Computed values

## Cd2CaNa2Te4 [C2/m]
r2SCAN results
average distance from the Na site to its 10 nearest neighbors: 3.682 Å

## Na2Te5 [C2/m]
r2SCAN results
average distance from the Na site to its 10 nearest neighbors: 3.692 Å

## NaO3 [P21]
r2SCAN results
average distance from the Na site to its 10 nearest neighbors: 2.636 Å